Calculated properties

| Crystal | Symmetry | Method | Magnitude of the conduction-band-edge exchange splitting [eV] |
|---|---|---|---|
| BiCrF6 | R-3 | GW (G0W0 from r²SCAN) | 0.65 |